NiAl [Pm-3m], (3 2 -1) facet, non-reconstructed, misoriented from the (110) plane / RPBE on rescaled PBEsol geometries (remark: not checked against measurements) / surface energy: 1.7 J/m^2
m-HfO2 (-111) slab in vacuum (P21/c, 5 cation layers), each face with 1 extra O in peroxide form per 44 Å² surface cell / one-shot HSE06 on r2SCAN+rVV10 orbitals and geometries (remark: not checked against measurements) / surface energy (mean of both faces, relative to the crystal and free O2 at 0 K): 1.3 J/m^2 / total energy referenced to the bulk monoclinic (P21/c) crystal and isolated O2 molecules at T = 0 K: 348.6 meV per cation / oxygen adsorption energy E_ads per adatom in the peroxo configuration, with respect to the clean film and O2 (exothermic if negative): 0.414 eV / change in ionization potential relative to the bare film (from the bulk VBM, averaged over both surfaces): 0.18 eV